First-principles data

Formula; Space group; Theory; Result
hexagonal GePdW; #189; PET-OMat-S (machine-learned potential); "G_Hill 72.32 GPa; modulus of elasticity (Hill average) 193.5 GPa; c11 283.4 GPa; c12 149.7 GPa; c13 163.8 GPa; c33 264.4 GPa"
TaNbP2; Imm2; PET-MAD-S 1.6 (machine-learned potential); "G_Hill 97.84 GPa; modulus of elasticity (Hill average) 246.4 GPa"
Hg4TeSe3; P-43m; Stillinger-Weber (force field); "G_Hill 17.40 GPa; modulus of elasticity (Hill average) 46.68 GPa; ω_max(Γ) of the simulation cell 210.7 cm^-1; mixing energy relative to HgTe and HgSe in the F-43m structure 6.603 meV per atom; νH 0.341; vL (polycrystal) 2.965 km s⁻¹"
BiSbSeTe2; Cm; PET-MAD-S 1.6 (machine-learned potential); "G_Hill 13.67 GPa; modulus of elasticity (Hill average) 34.01 GPa; νH 0.244; vL (polycrystal) 2.456 km s⁻¹; aggregate shear-wave velocity VS 1.430 km s⁻¹; Debye temperature from elastic constants 147.2 K"
tetragonal As2BaCoNi; #119; SevenNet-l3i5 (machine-learned potential); "G_Hill 19.83 GPa; modulus of elasticity (Hill average) 53.65 GPa; c11 110.5 GPa; c12 33.11 GPa; c13 49.39 GPa; c33 69.46 GPa"
CsRb2TaO8; I-42m; MACE-MPA-0 (machine-learned potential); "G_Hill 17.13 GPa; modulus of elasticity (Hill average) 44.84 GPa; c11 69.24 GPa; c12 34.30 GPa; c13 22.90 GPa; c33 57.68 GPa"
monoclinic C5GeSi5Sn; #8; PET-OMat-S (machine-learned potential); "G_Hill 114.8 GPa; modulus of elasticity (Hill average) 276.5 GPa; ω_max(Γ) of the simulation cell 848.7 cm^-1; mixing energy relative to SnSi5Ge6 and SnSi5C6 in the Cm structure 217.6 meV per atom; νH 0.204; Vickers hardness (empirical model) 17.33 GPa"
orthorhombic ordered In0.5Ga0.5As0.75Sb0.25; #38; PBE; "G_Hill 27.32 GPa; modulus of elasticity (Hill average) 69.13 GPa; νH 0.265; Vickers hardness (empirical model) 4.125 GPa"
trigonal AlGa2In9Se12; #157; MACE-MPA-0+D3(BJ) (machine-learned potential); "G_Hill 15.65 GPa; modulus of elasticity (Hill average) 40.13 GPa; ω_max(Γ) of the simulation cell 327.4 cm^-1; mixing energy relative to In3GaSe4 and In3AlSe4 in the P3m1 structure -2.807 meV per atom"
orthorhombic AlGaNP; #26; PET-OMAD-S (machine-learned potential); "G_Hill 66.98 GPa; modulus of elasticity (Hill average) 169.4 GPa; νH 0.265; Vickers hardness (empirical model) 10.12 GPa; vL (polycrystal) 7.303 km s⁻¹; aggregate shear-wave velocity VS 4.131 km s⁻¹"
trigonal Ba3NbO9Ti2; #164; SevenNet-l3i5 (machine-learned potential); "G_Hill 81.62 GPa; modulus of elasticity (Hill average) 206.0 GPa; ω_max(Γ) of the simulation cell 583.1 cm^-1; mixing energy relative to BaTiO3 and BaNbO3 in the Pm-3m structure -14.49 meV per atom; νH 0.262; vL (polycrystal) 6.458 km s⁻¹"
orthorhombic ordered Cd0.8Zn0.2S0.6Se0.4; #44; PET-OMAD-S (machine-learned potential); "G_Hill 18.70 GPa; modulus of elasticity (Hill average) 50.68 GPa; νH 0.355; vL (polycrystal) 4.017 km s⁻¹; aggregate shear-wave velocity VS 1.903 km s⁻¹; Debye temperature from elastic constants 218.8 K"